Computed values

MgCoAgIn (space group P-42m), on the lattice of MgIrAgIn by r²SCAN -> net spin moment 0.37 μB/atom
MoNa3O4 (space group I-42m, no. 121), constrained to the Na3CrO4 lattice by TM -> net spin moment 0.12 μB/atom
Pt3Ni5 (space group R3m), spins ferromagnetic by r²SCAN -> net spin moment 0.63 μB/atom
GaPu (space group I4/mmm, no. 139) by LDA (remark: doubtful: it relaxed to a cell whose proportions differ from the given one's by over 8%) -> net spin moment 2.49 μB/atom
HfMoW2O10 (space group Cm) by HSE06 -> net spin moment 0.13 μB/atom
Fe2Mn2Sc4Si3Ge (space group Pm, no. 6), -3% (010) biaxial strain by r²SCAN -> net spin moment 0.93 μB/atom
Pt2Co4Fe2Mn (space group P3m1, no. 156), -2% (0001) biaxial strain by r²SCAN -> net spin moment 1.87 μB/atom
potassium pentachlorooxomolybdate(V) (space group I4mm, no. 107), uniaxial [100] strain of -3%, laterally clamped by r²SCAN -> net spin moment 0.11 μB/atom
NiCo5 (space group Cmmm, no. 65) by r2SCAN+rVV10 -> net spin moment 1.66 μB/atom
CoNi2Sn (space group P4/mmm), on the lattice of RhNi2Sn by LDA -> net spin moment 0.27 μB/atom
KMnCl3 (space group Pm-3m), -3% biaxial strain in the (111) plane by PBEsol+U -> net spin moment 0.00 μB/atom
Au3Mn2 (space group I4/mmm, no. 139) by BEEF-vdW -> net spin moment 1.65 μB/atom
PdCo2SiO4 (space group Fmm2, no. 42), +1.5% (001) biaxial strain by LDA+U -> net spin moment 0.75 μB/atom
C15 Co2Y by rev-vdW-DF2 -> net spin moment 0.46 μB/atom [experimental value: Co2Y (amorphous): saturation moment per atom = 1.07 μB (approximate, moment per Co atom)]
FeYKCl6 (space group P312, no. 149) by r²SCAN -> net spin moment 0.44 μB/atom
Ba2WCuO6 (space group I4/mmm) by BEEF-vdW -> net spin moment 0.10 μB/atom